Calculated properties

r²SCAN with HSE06 band edges gives Sr on Al's site in Ga7AlAs8 [F-43m] (an ordered alloy) (remark: spin-orbit coupling matters here, and is left out; this method missed its lab check) a transition level above valence band (0/-1) of 0.51 eV and a transition level below conduction band (0/-1) of 0.98 eV.
r²SCAN+rVV10 gives an interstitial O defect in the near-interface region of an amorphous HfO$_2$/monolayer WS$_2$ stack (0.1 Å into the monolayer WS2 from interface 1, bonded to 1 S at charge 0, bonded to 1 H + 1 Hf at charge -2) (remark: one site in one model; a metastable level in HSE06; its depth differs with its charge; the same calculation in HSE06 missed its lab check) a transition level above valence band of monolayer WS2 (0/-1) of 1.56 eV.
r2SCAN predicts that an In atom (bonded to 6 O; 3.44 Å from the defect) at two interstitial H from a split H2 (charge 0; as one H on metal and a hydroxyl; the metals nearest to either H are Zn at 1.6 Å, Zn at 2.4 Å, Zn at 2.4 Å, Zn at 2.5 Å and In at 2.6 Å) in amorphous ternary oxide containing indium and zinc in a mole ratio of 1 to 2 (remark: such values missed their lab check, which had only other elements; a learned potential made the glass) has a quadrupole coupling C_Q of ¹¹⁵In of 180 MHz and a field-gradient asymmetry η of 0.33.
r2SCAN gives cubic nickel monoaluminide [Pm$\bar{3}$m] (stretched along [210], otherwise unconstrained) a transverse strain (perpendicular to the load and to [001], at 1% tensile strain) of -0.1 %, a transverse strain (perpendicular to the load and to [001], at 2.5% tensile strain) of -0.4 %, a transverse strain (perpendicular to the load and to [001], at 5% tensile strain) of -0.9 %, a transverse strain (perpendicular to the load and to [001], at 7.5% tensile strain) of -1.5 %, a transverse strain (perpendicular to the load and to [001], at 10% tensile strain) of -2.1 % and a transverse strain (perpendicular to the load and to [001], at 12.5% tensile strain) of -2.8 %.
CCSD(T)//ωB97X-D3(BJ) predicts that the gas-phase ligand exchange RhCl(CO)2 + In(CH3)3 → Rh(CH3)(CO)2 + In(CH3)2Cl (remark: not checked against measurements) has a reaction enthalpy at 298 K of -20.9 kJ/mol.
RPBE gives an oxygen vacancy close to the interface between amorphous SiO$_2$ and ($\bar{2}$01) β-Ga$_2$O$_3$ (1.7 Å into the β-Ga2O3 from interface 1, total charge 0, reaction: the O vacancy + H2 → 2 H on its cations) (remark: one path at one site in one model; the start was held apart, and is no minimum; not checked against measurements) an energy of the initial state relative to the neutral site alone and H2 in the gas of 1.66 eV.
HISS predicts that H interstitial near the amorphous ZrO$_2$/amorphous Al$_2$O$_3$ interface (distance to interface 2 = 5.8 Å, in a-ZrO$_2$, CN(O) = 1 at q = +1, CN(Zr) = 2 at q = -1, E$_F$ - E$_{VBM}$(a-ZrO$_2$) = 0, μ referenced to H$_2$ molecules) (remark: one site in one model; the H stays a proton, with its electrons on the stack's own atoms; not checked against measurements) has a formation energy (charge 0) of 1.51 eV.
LAK on r²SCAN geometries predicts that Fd-3m Si with [Se_Si] = 1.5×10²¹ cm⁻³ (3.12% of lattice sites) (neutral dopants on a regular lattice, r2SCAN cell of the dopant-free crystal, SOC off) (remark: not checked against measurements; its carriers are neither clearly free nor bound; the conduction band edge is ill-defined) has a shift on doping of the lowest level into which the conduction band edge splits of -0.389 eV, a spectral weight of the lowest level into which the conduction band edge splits of 57 %, a shift on doping of the second-lowest level into which the conduction band edge splits of 0.196 eV and a spectral weight of the second-lowest level into which the conduction band edge splits of 38 %.
ωB97X-D3(BJ) gives the ZrF$_4$ + SiCl$_4$ → ZrClF$_3$ + SiCl$_3$F ligand-exchange transition state in the gas phase (on the singlet potential energy surface) a Zr-F distance (breaking bond) of 2.25 Å, a Zr-F Mayer bond order (breaking bond) of 0.28, a Si-Cl distance (breaking bond) of 2.30 Å, a Si-Cl Mayer bond order (breaking bond) of 0.73, a Zr-Cl distance (forming bond) of 2.60 Å and a Zr-Cl Mayer bond order (forming bond) of 0.50.
r²SCAN+rVV10 gives a surface Ti atom (bonded to 3 O and H, and to Cl of the adsorbate; 0.6 Å above the adsorbate-free surface's top heavy atom) beside intact adsorbed TaCl5 on TiN(111) with a mixed O/OH termination (O:OH = 2:1) filling all sites of the next N layer (θ = 1.08 nm⁻²) (remark: an idealized termination; a bond of the surface opens) a shortest bond length Ti-O of 1.82 Å, a longest bond length Ti-O of 1.84 Å, a bond length Ti-H of 1.96 Å and a bond length Ti-Cl (to the adsorbate) of 2.40 Å.
LDA gives a bilayer of WSiGeN4 (N-Ge-N-W-N-Si-N from the bottom) on WSiGeN4 (N-Si-N-W-N-Ge-N from the bottom) sliding from AbBcBbA BcCaCcB to AbBcBbA CaAbAaC stacking (sites lettered from the bottom, anions in capitals) (remark: not checked against measurements) a 2D elastic constant C11 of one layer of 531.0 N/m and a 2D elastic constant C12 of one layer of 160.5 N/m.
LAK on r²SCAN geometries gives an O atom (of a hydroxyl; neighbours Zn at 1.96 Å (which has 4 O), In at 2.30 Å (6 O), In at 2.30 Å (5 O); H at 0.975 Å; 0.98 Å from the defect) at interstitial H (charge +1; as a hydroxyl; nearest metals In at 2.6 Å, Zn at 2.6 Å, In at 2.7 Å, In at 2.7 Å and In at 3.0 Å) in amorphous ternary oxide containing indium and zinc in a mole ratio of 2 to 1 (remark: such values missed their lab check; a learned potential made the glass; includes a lasting rearrangement of the glass) a quadrupole coupling C_Q of ¹⁷O of -5.99 MHz and a field-gradient asymmetry η of 0.20.
harmonic transition-state theory on optB88-vdW//rev-vdW-DF2 gives H transfer from adsorbed CH$_3$CH$_2$CH$_3$ to the Ni/Si-terminated NiSi(010) surface (unit cell with b < a < c) to give CH$_3$CHCH$_3$* and H* (remark: the same calculation in rev-vdW-DF2 missed its lab check on barriers) a log10 of the forward rate constant in s⁻¹ (200 °C) of -0.5, a log10 of the forward rate constant in s⁻¹ (300 °C) of 1.7, a log10 of the forward rate constant in s⁻¹ (400 °C) of 3.2, a log10 of the backward rate constant in s⁻¹ (300 °C, per site at unit coverages) of -1.9 and a log10 of the reaction probability per collision from the gas (300 °C) of -10.2.
r²SCAN on HSE06 geometries predicts that the B$_{\mathrm{Si}}$–Sc$_{\mathrm{Si}}$ pair in 4H-silicon carbide (4H polytype, charge -1, spin 1/2, on the hexagonal site of Si and the quasi-cubic site of Si, about Cs symmetry, nucleus: Si with 4 C at 1.87 to 1.89 Å, 4.53 Å from the atom with the most spin, mean of 2 alike) has a net spin on the atom (in its Voronoi cell) of 0.010 electrons.
optB88-vdW//rev-vdW-DF2 gives the reaction Ta(CH3O)4(NH3)* → Ta(CH3OH)(CH3O)3(NH2)* on N-terminated ε-TaN(10-11) (remark: this method puts whole depositions too far uphill) a reaction energy (each species adsorbed separately) of 0.49 eV.
r2SCAN gives an O atom (bonded to 3 Ga; 3.99 Å from the defect) at an O vacancy (charge 0; the missing O was bonded to 3 Ga; nearest metals Ga at 1.4 Å, Ga at 1.7 Å, Ga at 2.3 Å, Ga at 3.0 Å and Ga at 3.6 Å) in amorphous Ga2O3 (remark: such values missed their lab check; a learned potential made the glass) a quadrupole coupling C_Q of ¹⁷O of 3.85 MHz and a field-gradient asymmetry η of 0.55.
r2SCAN predicts that the C$_{\mathrm{As}}$–V$_{\mathrm{Ga}}$ pair in zinc-blende gallium arsenide (net magnetization 2 μB (q = -2), 1 μB (q = -3)) (remark: the pair isn't bound at some charges; such energies were too low in their lab check) has a vertical emission energy if radiative (electron capture at charge -2) of 0.32 eV, a vertical photoionization energy (electron release from charge -3) of 0.52 eV, a vertical emission energy if radiative (hole capture at charge -3) of 0.44 eV and a vertical photoionization energy (hole release from charge -2) of 0.64 eV.
HSE06 gives the Sn$_{\mathrm{Hf}}$–Y$_{\mathrm{Hf}}$ pair in baddeleyite-type hafnium oxide (charge +1, spin 1, about C1 symmetry, nucleus: O with 2 Hf at 2.11 to 2.20 Å and 1 Y at 2.25 Å, with the most spin) a net p spin on the atom (in its PAW sphere) of 0.633 electrons.
r²SCAN molecular dynamics predicts that the recoil ejection of Al2Cl5 from the surface of hydroxylated α-Al2O3(0001), with 15.3 bridging OH per nm², then modified (OH replaced by Cl: 15.3 per nm²) (single trajectory, recoil energy 3.395 eV, whole Al$_2$Cl$_5$ group kicked along the outward surface normal, 2 Al–Cl bonds to the surface, group's Al atom 1.71 Å below the topmost atom, 1.37 nm² cell, 0 K) has a gain in potential energy (at 32.04 fs) of 0.22 eV, a gain in potential energy (at 65.04 fs) of 0.37 eV, a gain in potential energy (at 98.04 fs) of 0.50 eV, a gain in potential energy (at 137.04 fs) of 0.64 eV, a gain in potential energy (at 176.04 fs) of 0.70 eV and a gain in potential energy (at 218.04 fs) of 0.66 eV.
r²SCAN+rVV10 gives V_O near the m-HfO$_2$(001)/a-SiO$_2$ interface (0.5 Å into the monoclinic HfO2 from interface 2, total charge 0, reaction: the O vacancy + H2 → 2 H on its cations) (remark: one path at one site in one model; the start is hardly a minimum; not checked against measurements) an energy of the initial state relative to the neutral site alone and H2 in the gas of 1.32 eV.
HSE06 gives the point defect Ni$_{\mathrm{Al}}$ in rhombohedral lanthanum aluminate [R$\bar{3}$c] (net magnetization 1 μB (q = 0), 2 μB (q = -1)) (remark: such barriers missed their lab check, and real ones can be far lower) a classical capture barrier from the configuration-coordinate curves (electron capture at charge 0) of 1.21 eV, a Marcus capture barrier (electron capture at charge 0) of 1.46 eV and a Marcus capture barrier (hole capture at charge -1) of 0.02 eV.
optB88-vdW//rev-vdW-DF2 predicts that the reaction Si3H8* → SiH3SiH2* + SiH3* on Co/Si-terminated CoSi(100) precovered with 3.2 Me-amd per nm² (1.56 nm² cell, Me-amd: N,N'-dimethylacetamidinate) (remark: the same calculation in rev-vdW-DF2 missed its lab check on clean surfaces' barriers; it may split as it lands; the layer has a lower arrangement that the search missed; the barrier may be far too high, as the path may not begin at the reactant's lowest pose; the barrier may be too low, as DFT didn't follow the whole path) has an activation barrier from the adsorbed reactant of 2.19 eV.
HSE06 on r²SCAN geometries gives an In atom (neighbours O at 2.05, 2.08, 2.13, 2.15 and 2.20 Å; nearest metal Zn at 2.98 Å; 3.14 Å from the defect) at an O vacancy holding one H (charge 0; as H on metal; the missing O was bonded to 1 In, 1 Ga and 2 Zn; nearest metals Zn at 2.0 Å, Zn at 2.0 Å, Ga at 2.5 Å, In at 2.6 Å and Ga at 3.3 Å) in amorphous InGaZnO$_4$ (a-InGaZnO$_4$) (remark: a learned potential made the glass; this form is never the stable one in HSE06) a net s spin on the atom (in its PAW sphere) of 0.002 electrons, a net p spin on the atom (in its PAW sphere) of 0.002 electrons and a net d spin on the atom (in its PAW sphere) of 0.001 electrons.
HSE06 on r²SCAN geometries gives a Ga atom (bonded to 4 O; to 5 O without the defect; 2.27 Å from the defect) at an O vacancy (charge +2; the missing O was bonded to 1 In, 2 Ga and 1 Zn; nearest metals Ga at 2.1 Å, Ga at 2.3 Å, In at 2.7 Å, Ga at 3.0 Å and Zn at 3.0 Å) in amorphous In-Ga-Zn oxide (In:Ga:Zn = 2:1:1) (remark: such values missed their lab check; a learned potential made the glass; includes a lasting rearrangement of the glass) a quadrupole coupling C_Q of ⁷¹Ga of 27.0 MHz.